Computed values

formula; space group; system; method; remark; smallest-magnitude principal value of the ⁶⁷Zn hyperfine tensor [MHz]; intermediate-magnitude principal value of the ⁶⁷Zn hyperfine tensor [MHz]; largest-magnitude principal value of the ⁶⁷Zn hyperfine tensor [MHz]
wurtzite ZnO; P63mc; Cu on Zn's site next to Li on Zn's site, charge -1, spin 1/2, about Cs symmetry, nucleus: Zn with 4 O at 1.95 to 1.98 Å, 3.25 Å from the atom with the most spin; HSE; the isotropic part lacks core polarization; 1.00; 1.19; 2.09
monoclinic InGaZnO4; No. 10; Os(Ga) center, Ga and Zn ordered in rows, charge 0, spin 3/2, about Cs symmetry, nucleus: Zn with 4 O at 1.96 to 2.01 Å, 3.54 Å from the atom with the most spin, mean of 2 alike; HSE; the isotropic part lacks core polarization; 3.08; 3.40; 4.00
bixbyite In2O3; -; Zn(In)-F(O) pair, charge +1, spin 1/2, on the In site with 6 O at a mean 2.19 Å, about C1 symmetry, nucleus: Zn with 5 O at 2.04 to 2.12 Å, part of the defect, 2.06 Å from the atom with the most spin; HSE; the isotropic part lacks core polarization; -54.7; -58.7; -69.6
HfSiO4; I41/amd; Zn on Hf's site, charge -1, spin 1/2, about Cs symmetry, nucleus: Zn with 6 O at 2.06 to 2.26 Å, part of the defect, 2.7 Å from the atom with the most spin; HSE; "this charge is never the stable one; the isotropic part lacks core polarization"; -4.45; -6.28; -6.44